{"compound": "amorphous indium zinc oxide with an atomic In:Zn ratio of 1:1", "system": "O atom (neighbours Zn at 1.90 Å (which has 4 O), Zn at 1.96 Å (3 O), In at 2.05 Å (6 O), Zn at 2.29 Å (4 O); 2.52 Å from the defect) at an O vacancy with one H 2.3 Å away (charge -1; as H on metal; the missing O was bonded to 1 In and 3 Zn; the metals nearest to the vacant site are In at 1.9 Å, Zn at 2.0 Å, Zn at 2.2 Å, Zn at 2.2 Å and In at 3.0 Å)", "method": "r²SCAN ΔSCF", "remark": "not checked against measurements; a learned potential made the glass; it may ionize in a larger cell; metals trap two of the electrons, and in HSE06 such forms are almost never as stable as charge +1; without the cell's charged background, about 0.2 eV higher per unit of positive charge", "ΔEB(O 1s) with respect to the pristine-film O average [eV]": -0.25}
{"compound": "polar orthorhombic (Pca21) HfO2 with N on 3.12% of the anion sites and compensating vacancies on 1.56% of the O sites", "system": "(111) film at -2% biaxial strain, Hf32O61N2 cell, lowest unconstrained path found for polarization reversal in 32 formula units", "method": "HSE06 on r²SCAN+rVV10 geometries", "theoretical energy gap (at the transition state) [eV]": 4.72}
{"compound": "InGaZnO4 (amorphous, surface OH: 6.9 nm⁻²)", "system": "band of the C-C stretch of CH3 bonded to C (mixed with the wag of SiH2 bonded to N and O; the lower in wavenumber of 2 such; 2 modes per cell) at the reacting site before the step O-H* + O-SiH2(NEt2)* → (O)2SiH2* + HNEt2 (earlier: SiH2(NEt2)2 binds at O-H and loses NEt2 as HNEt2), lateral cell size 1.2 nm²", "method": "PBEsol", "remark": "one small patch, and a learned potential made the glass", "mean length of the bonds involved in the stretch [Å]": 1.519}
{"compound": "hydroxylated α-cristobalite SiO2(101) (single silanols, 4.9 OH/nm²)", "system": "band of the Si-O stretch of OH bonded to Si (2 modes per cell) at the reacting site before the step Hf-O-H* + SiH(NMe2)3 → Hf-O-SiH(NMe2)2* + HNMe2 (earlier: HfCl4 binds at O-H and loses Cl as HCl, then H2O replaces the grafted group's Cl with OH, releasing HCl (three times)), lateral cell size 1.6 nm²", "method": "rev-vdW-DF2", "remark": "such values missed their lab check in r2SCAN+rVV10", "intensity-weighted mean harmonic frequency [cm^-1]": 919}
{"compound": "vacant O site near the boundary between non-crystalline HfO2 and non-crystalline SiO2 (model 2)", "system": "5.4 Å into the amorphous HfO2 from interface 1, total charge 0, reaction: among the atoms of the O vacancy + H2, a step that breaks Hf-H, Hf-H, Hf-H and Hf-O and forms Hf-H, Hf-H, Hf-O, Hf-H and Hf-O", "method": "r²SCAN+rVV10", "remark": "one path at one site in one model; a more direct path may be much lower; not checked against measurements", "activation barrier in the forward direction [eV]": 1.17, "Ea,rev [eV]": 1.21}
{"compound": "H/Cu(111) at a coverage of 1.5 atoms/nm²", "system": "recoil ejection of CuH from the surface, kick along the outward normal to the group CuH as a whole with ligands that it shared with its neighbours, which has 9 Cu-Cu and 2 H-Cu bonds to the surface and whose Cu lies 0.96 Å below the highest atom, 0.66 nm² cell at 0 K", "method": "r²SCAN molecular dynamics", "remark": "not checked against measurements", "outward translational energy of desorbed CuH (estimated, 4.856 eV recoil) [eV]": 0.11, "outward translational energy of desorbed CuH (estimated, 5.481 eV recoil) [eV]": 0.74, "outward kinetic energy of escaped copper (estimated, 7.065 eV recoil) [eV]": 1.92}
{"compound": "β-Si3N4(10-10) slab terminated by 4.5 NH2 and 4.5 NH per square nanometer of surface", "system": "C atom (bonded to 3 H and Al; C-Al 1.98 Å) of intact adsorbed AlMe3, coverage = 0.76/nm2", "method": "r²SCAN+rVV10", "d_C-H [Å]": 1.10, "height above the topmost non-hydrogen atom of the adsorbate-free surface [Å]": 3.0}
{"compound": "CH3CH2O adsorbed on Ru(0001) with a precoverage of 9.8 CO nm⁻²", "system": "simulation cell of 1.02 nm² in the surface plane", "method": "rev-vdW-DF2", "shortest O-Ru distance (adsorbate O, surface Ru) [Å]": 2.12, "maximum C-H bond length within the adsorbate [Å]": 1.11, "d_C–C of the adsorbed species [Å]": 1.53, "adsorbate C–O bond length [Å]": 1.47}
{"compound": "gas-phase ion-pair formation e⁻ + SnMe(NMe2)3 → SnMe(NMe2)2⁻ + NMe2⁺ (rearranged) + e⁻", "method": "r²SCAN-D4//ωB97X-D3(BJ)", "remark": "not checked against measurements", "Eth (thermochemical, 0 K) [eV]": 6.27}
{"compound": "Zn on Si's site near the interface of amorphous SiO2 on amorphous InGaZnO4 (model 2)", "system": "0.9 Å into the amorphous SiO2 from interface 2, at a site bonded to 4 O, Fermi level at the VBM of amorphous InGaZnO4, against hcp Zn and Si", "method": "HSE06", "remark": "one site in one model; includes a wider rearrangement of the stack; not converged with the cell's size; a hybrid's energy for a metal is a doubtful reference; not checked against measurements", "formation energy, charge state -2 [eV]": 9.72}
{"compound": "CHCCHCHO* dissociation to CHCHCCH* + O* at the (100) surface of rhodium", "method": "r²SCAN+rVV10//rev-vdW-DF2", "remark": "the same calculation in rev-vdW-DF2 missed its lab check", "transition-state energy relative to the adsorbed reactant [eV]": 1.18}
{"compound": "Ge(110) with 1 ML on-top H (one per top Ge) and 4.4 O/nm² adsorbed", "system": "removal of one surface atom as Ge(g), lateral cell area of 1.36 nm²", "method": "r²SCAN+rVV10", "remark": "not checked against measurements; an upper bound", "energy of removal at the most favourable site found, using surface ligands where any are needed [eV]": 6.76}
{"compound": "amorphous Ga-Zn oxide (Ga:Zn = 2:1)", "system": "O atom (bonded to 2 Ga and 1 Zn at 1.84 to 1.94 Å) (the highest in coupling of 3 such), defect-free, quenched sample 5", "method": "HSE06 on r²SCAN geometries", "remark": "such values missed their lab check; a learned potential made the glass", "¹⁷O quadrupole coupling constant (C_Q) [MHz]": 5.95}
{"compound": "galena (PbS)", "space_group": "Fm-3m", "system": "Pt on Pb's site, in the growth that favours it most, with chemical potentials relative to the elements of -0.14 eV for Pt and -0.44 eV for Pb", "method": "r²SCAN+rVV10 with HSE06 band edges", "remark": "not checked against measurements", "formation energy in the +2 charge state with the Fermi level at the valence band maximum [eV]": 1.58, "formation energy in the +1 charge state with the Fermi level at the valence band maximum [eV]": 1.84, "formation energy in the 0 charge state with the Fermi level at the valence band maximum [eV]": 1.85, "formation energy in the -2 charge state with the Fermi level at the valence band maximum [eV]": 2.55, "formation energy with the Fermi level at midgap [eV]": 1.75}
{"compound": "InGaZnO4 (R3m) with B on 6.25% of the Zn sites (7.7×10²⁰ cm⁻³)", "system": "crystal with Ga and Zn in separate layers, periodic array of neutral dopants, at the undoped r2SCAN lattice, site symmetry m, no spin-orbit coupling", "method": "TASK on r²SCAN geometries", "remark": "the same calculation in HSE06 missed its lab check; another form is close in energy, and other methods may prefer it", "Fermi level with the valence band maximum set to zero [eV]": 3.537, "energy upshift ΔE of the fundamental absorption edge [eV]": 0.869, "optical m* for n-type carriers [m_0]": 0.405, "bare plasma frequency ωp [eV]": 1.62}
{"compound": "bare (0001)-oriented α-Al2O3 substrate", "system": "ordered monolayer of the thiol C18H38S (R-SH → RS* + H*, R = octadecyl, H* on a surface anion), 5.11 molecules/nm², 1 per cell", "method": "BEEF-vdW on rev-vdW-DF2 geometries", "remark": "not checked against measurements", "ΔE_rxn per molecule (vs uncoated surface + gas, negative if favourable) [eV]": -2.08}